{"compound": "hydroxylated α-Al₂O₃(0001) surface (15.3 bridging OH nm⁻²)", "system": "reaction O-AlH2(NEtMe2)* + H2O → O-AlH(OH)(NEtMe2)* + H2 (co-reactant's ligand exchange; following O-H* + AlH3(NEtMe2) → O-AlH2(NEtMe2)* + H2; the grafted Al is bonded to one O and one OH of the surface), lateral cell area of 1.37 nm²", "method": "transition-state theory on HSE06-D3(BJ)//r²SCAN+rVV10", "remark": "r2SCAN+rVV10 missed its lab check on barriers; other bonds change too", "log10 r (r in s⁻¹ per free site), from the gas phase at 1 Torr and 100 °C": 3.9, "log10 r (r in s⁻¹ per free site), from the gas phase at 1 Torr and 200 °C": 3.7, "log10 r (r in s⁻¹ per free site), from the gas phase at 1 Torr and 300 °C": 3.6, "log10 r (r in s⁻¹ per free site), from the gas phase at 1 Torr and 400 °C": 3.6, "log10 of the rate constant in s⁻¹ from the adsorbed state at 100 °C": 5.7, "log10 of the rate constant in s⁻¹ from the adsorbed state at 200 °C": 7.2}